{"formula": "KAgZn3S4", "sg": "Cm", "xc": "DFT-HSE06", "D_calc [g/cm3]": 3.951, "avg. NN distance r_NN [angstrom]": 2.436, "cell parameter a [angstrom]": 13.96, "cell length b [angstrom]": 3.902, "cell parameter along the c axis [angstrom]": 10.07, "conventional unit-cell parameter β [°]": 133.7}
{"formula": "VSnS3Se", "sg": "P3m1", "xc": "SCAN+rVV10", "calculated bandgap energy [eV]": 0.00}
{"formula": "Ti4Ir3PtGe4", "sg": "P-43m, no. 215", "xc": "DFT-r2SCAN", "atomic volume [Å³/atom]": 17.4}
{"formula": "Na2TiCrS4", "sg": "P2/m, no. 10", "xc": "MACE-MPA-0 (machine-learned potential)", "minimum optical phonon frequency ω_min at the Γ point (imaginary modes negative) [cm⁻¹]": 82.29}